Task: estimate the transition-state theory on r2SCAN+rVV10 result for the reaction Si-H + NH3 → Si-NH2 + H2 of one molecule with one Si-H bond in hydrogenated amorphous silicon nitride (SiN:H) with 20% H (modelled as Si44N62H26) (at one 1.48 Å bond picked as typical, with the attacked Si bonded to H at 1.48, N at 1.73, N at 1.74 and N at 1.81 Å, and the leaving H to 1 Si) (remark: not checked against measurements; the glass is a bond-switching model; includes a lasting rearrangement of the glass; no tunnelling or back reaction).
Answer: log10 of the rate per bond in s⁻¹ (in equilibrium with the gas at 1 bar, 400 °C) -8.7 and log10 of the rate per bond in s⁻¹ (in equilibrium with the gas at 1 bar, 900 °C) -2.9

Q: What does transition-state theory on r2SCAN+rVV10 give for the reaction Si-O + NH3 → Si-NH2 + H-O of one molecule with one Si-O bond in amorphous Si₂₈B₆P₄O₇₅ (BPSG, 3 B : 2 P : 14 Si) (scission of a representative 1.64 Å bond, with 4 O around the attacked silicon and 2 Si subtending 128° at the leaving oxygen) (remark: not checked against measurements; the glass is a bond-switching model; other bonds change too; may be several orders of magnitude too high; rough, as the saddle's unstable mode wasn't resolved; no tunnelling or back reaction)?
A: The log10 of the rate per bond in s⁻¹ (in equilibrium with the gas at 1 bar, 25 °C) is -29.9.